Computed values

CuAgIn2S4 (Ama2, orthorhombic)
functional: DFT-PBEsol
energy of mixing from AgInS2 and CuInS2 in the Ama2 structure: 10.57 meV/atom